DFT results

At the RPBE level, self-diffusion along a symmetrical (11$\bar{2}$1)[1$\bar{1}$00] tilt grain boundary in hexagonal close-packed ruthenium (remark: the same calculation in r2SCAN missed its lab check) shows a V_Ru formation energy of 1.83 eV and an E$_f$(Ru_i) of 5.82 eV.